Computed values

formula  space group  case  theory  remark  result
Ag1 Co2 Cu1  R-3m  ↑↑↓↓  DFT-PBEsol  -  average nearest-neighbor distance 2.520 Å
Mo1 Pd7  I4/mmm  -2.25% (100) biaxial strain, out-of-plane dimension fixed  DFT (r2SCAN)  -  average nearest-neighbor distance 2.672 Å; minimum first-shell distance around Pd 2.654 Å; first-shell Pd bond distance (max.) 2.776 Å
SrCaMg4O6  C2/m  +1.5% biaxial strain in the (001) plane, other dimensions held  hybrid DFT (HSE06)  -  average nearest-neighbor distance 2.122 Å; minimum first-shell distance around Ca 2.634 Å; first-shell Ca bond distance (max.) 2.671 Å
A7 elemental phosphorus  R-3m  -3% (0001) biaxial strain, out-of-plane dimension fixed  r2SCAN+D3(BJ)  -  average nearest-neighbor distance 2.255 Å; minimum first-shell distance around P 2.255 Å; first-shell P bond distance (max.) 2.255 Å
hexagonal molybdenum(IV) telluride  -  shear strain of +4.5% between the [11-20] and [0001] directions  r2SCAN+rVV10  -  average nearest-neighbor distance 2.717 Å; minimum first-shell distance around Mo 2.717 Å; first-shell Mo bond distance (max.) 2.724 Å
Cr1 F6 Mn1  R-3  fixed CrNiF6 cell  DFT (r2SCAN)  -  average nearest-neighbor distance 1.903 Å; mean bond length between the Mn site and its 6 nearest neighbours 1.916 Å
ordered Hf0.5Zr0.5I2Cl  C2  +2% (001) biaxial strain, out-of-plane dimension fixed  r2SCAN+D3(BJ)  -  average nearest-neighbor distance 2.708 Å; minimum first-shell distance around Hf 2.510 Å; first-shell Hf bond distance (max.) 2.510 Å
O4 Sr1 Ti2  Cmcm  fixed CaTi2O4 cell  DFT (r2SCAN)  -  average nearest-neighbor distance 2.041 Å; mean bond length between the Sr site and its 6 nearest neighbours 2.434 Å
Mo1 O4 Pt1  P2/c  fixed NiMoO4 cell  DFT (r2SCAN)  -  average nearest-neighbor distance 1.960 Å; mean bond length between the Pt site and its 6 nearest neighbours 2.000 Å
ScN  P42/mnm  on the lattice of GaN  DFT (r2SCAN)  -  average nearest-neighbor distance 1.924 Å; mean bond length between the Sc site and its 4 nearest neighbours 1.951 Å
HfZrPdS6  P1  +2% biaxial strain in the (010) plane, other dimensions held  HSE06+D3  -  average nearest-neighbor distance 2.327 Å; minimum first-shell distance around Pd 2.332 Å; first-shell Pd bond distance (max.) 2.371 Å
Au4AgAl  C2/m  on the lattice of Au4AgSn  DFT (r2SCAN)  -  average nearest-neighbor distance 2.895 Å; mean bond length between the Al site and its 12 nearest neighbours 2.955 Å
Fe4 Ti3  I4/mmm  fixed Mn3Fe4 cell  DFT-PBEsol  -  average nearest-neighbor distance 2.379 Å; mean bond length between the Ti site and its 8 nearest neighbours 2.439 Å
Ag4 Al1 Mg3  I4/mmm  fixed Mg3Pd4Al cell  DFT (r2SCAN)  -  average nearest-neighbor distance 2.691 Å; mean bond length between the Ag site and its 14 nearest neighbours 2.886 Å
Fe2 Ni9 Pt1  Cmmm  +3% [001] uniaxial strain, lateral dimensions fixed  DFT-PBEsol  -  average nearest-neighbor distance 2.452 Å; minimum first-shell distance around Pt 2.501 Å; first-shell Pt bond distance (max.) 2.568 Å
F6 Li2 Te1  P-31m  P-31m chemical order, 33% hetero-pairs  hybrid DFT (HSE06)  doubtful: two programs disagree under PBEsol  average nearest-neighbor distance 2.128 Å; lattice parameter a 5.931 Å
ferruccite (NaBF4)  Cmcm  +2.4% uniaxial strain along [001], other dimensions held  DFT-PBEsol  -  average nearest-neighbor distance 1.572 Å; minimum first-shell distance around Na 2.377 Å; first-shell Na bond distance (max.) 2.553 Å
Bi3 Ca7 O2  I4/mmm  +2.4% (001) biaxial strain, out-of-plane dimension fixed  DFT (r2SCAN)  -  average nearest-neighbor distance 2.736 Å; minimum first-shell distance around Bi 3.289 Å; first-shell Bi bond distance (max.) 3.494 Å
Cr1 Hf4 N4  I4/m  fixed Hf4TiN4 cell  DFT (r2SCAN)  -  average nearest-neighbor distance 2.170 Å; mean bond length between the Cr site and its 4 nearest neighbours 2.185 Å
Fe1 In5  I4/mcm  -  DFT (r2SCAN)  -  average nearest-neighbor distance 2.862 Å; lattice parameter a 7.108 Å; unit cell dimension c 10.94 Å; average distance from the In site to its first coordination shell 3.064 Å
Cd4 Mn1 Rh2  P4/mmm  fixed MnRh2Ga4 cell  DFT (r2SCAN)  -  average nearest-neighbor distance 2.553 Å; mean bond length between the Cd site and its 12 nearest neighbours 2.780 Å
ordered In0.2Al0.8P0.8As0.2  I-4  fixed GaAl4P4As cell  DFT (r2SCAN)  -  average nearest-neighbor distance 2.359 Å; mean bond length between the In site and its 4 nearest neighbours 2.512 Å
Ni4 Rh1  I4/mmm  +2% (001) biaxial strain, out-of-plane dimension fixed  DFT-PBEsol  -  average nearest-neighbor distance 2.495 Å; minimum first-shell distance around Ni 2.463 Å; first-shell Ni bond distance (max.) 2.588 Å
Hf1 Mo1 N2  P4/mmm  fixed TiMoN2 cell  DFT-PBEsol  -  average nearest-neighbor distance 2.122 Å; mean bond length between the Hf site and its 6 nearest neighbours 2.125 Å